Simulation summary

| crystal | space group | system | functional | remark | result |
|---|---|---|---|---|---|
| CuPt2F12 | P-1 | (016) surface, ending in 2 F (out of CuPt2F12) over PtF4 (out of CuPt2F12), CuPtF8 (out of CuPt2F12), CuPt2F10 (out of CuPt2F12) and CuPt2F12 | r2SCAN+rVV10 | The work function lies outside the usual range, so it may be wrong | outer atoms move out from slab middle (F) -0.02 Å |
| Ti3K4S14 | C2/c | (11-1) face, outermost layer K, subsurface S | r²SCAN | - | outer atoms move out from slab middle (K) -0.45 Å |
| cotunnite-type SrH2 | Pnma | (001) surface, ending in H over Sr | r²SCAN | - | outer atoms move out from slab middle (H) -0.22 Å |
| monoclinic copper niobate | - | (011) face, outermost layer O, subsurface O, Nb, O, NbO, 2 O, O and Nb | r²SCAN | - | outer atoms move out from slab middle (O) 0.16 Å |